Simulation summary

Crystal  Functional  Transition-state energy relative to the adsorbed reactant [eV]
the reaction CHCHC(CC)CHCHCC* → CCHC(CC)CHCHCC* + H* on Ru(0001)  RPBE//rev-vdW-DF2  0.28